Calculated properties

With RPBE, we obtain for the (110) surface of WGeSi (space group I4mm) (11.6 Å film) (remark: doubtful: it includes the strain energy of another functional's geometry) a specific surface energy of 1.84 J/m².
Calculations on the (001) facet of CoNiGeSi (space group P2<sub>1</sub>/m) (5.9 Å thick film) with optB88-vdW (remark: doubtful: it includes the strain energy of another functional's geometry) yield a specific surface energy of 1.77 J/m².
With PBE, we obtain for the (010) facet of nickel trialuminide (NiAl<sub>3</sub>) (space group C2/m) (8.3 Å thick film) (remark: doubtful: it includes the strain energy of another functional's geometry) a specific surface energy of 1.09 J/m².
With PBE, we obtain for the (100) facet of ordered Hf<sub>0.5</sub>Zr<sub>0.5</sub>O<sub>2</sub> (space group I-4m2) (8.0 Å thick film) a specific surface energy of 0.90 J/m².
With LDA, we obtain for the (001) surface of rutile VO2 (space group P42/mnm) (6.8 Å film) a specific surface energy of 1.67 J/m².
With PBE, we obtain for the (010) facet of ZrPtSi<sub>2</sub> (space group Pmn2<sub>1</sub>) (11.6 Å thick film) a specific surface energy of 1.71 J/m².
With PBE, we obtain for the (110) surface of SnSb (space group P4/mmm) (8.7 Å film) a specific surface energy of 0.39 J/m².
Calculations on the (100) facet of NbW<sub>2</sub>Mo<sub>3</sub> (space group C2/m) (14.2 Å thick film) with MACE-MPA-0 (machine-learned potential) yield a specific surface energy of 3.81 J/m².
Calculations on the (010) surface of AuCuSn2 (space group Imm2) (5.2 Å film) with PBEsol yield a specific surface energy of 1.13 J/m².
Calculations on the (111) facet of Cu3Au-type La<sub>3</sub>In (8.8 Å thick film) with r2SCAN yield a specific surface energy of 0.79 J/m².
Calculations on the (001) surface of Nb4AlTe8 (space group F-43m) (11.2 Å film) with SevenNet-0 (machine-learned potential) yield a specific surface energy of 0.16 J/m².
With MACE-MPA-0 (machine-learned potential), we obtain for the (11-20) facet of TaSiC<sub>2</sub> (space group R3m) (6.4 Å thick film) a specific surface energy of 1.69 J/m².